Simulation summary

Compound; Symmetry; Functional; Result
pinchite (Hg₅O₄Cl₂); -; r²SCAN; "average Bader volume per Hg atom 21.3 Å^3; average Bader volume per O atom 12.7 Å^3; average Bader volume per Cl atom 27.1 Å^3"
K₃PuSb₂Te₆; C2/m, No. 12; r²SCAN+rVV10; "average Bader volume per K atom 22.7 Å^3; average Bader volume per Pu atom 23.7 Å^3; average Bader volume per Sb atom 25.3 Å^3; average Bader volume per Te atom 47.6 Å^3"
Ca₆ZnGa₅; Cmmm, No. 65; r²SCAN; "average Bader volume per Ca atom 14.9 Å^3; average Bader volume per Zn atom 30.8 Å^3; average Bader volume per Ga atom 34.2 Å^3"
Sc₂Mo₃Ge₄; Pnma, No. 62; r²SCAN; "average Bader volume per Sc atom 11.1 Å^3; average Bader volume per Mo atom 16.6 Å^3; average Bader volume per Ge atom 19.1 Å^3"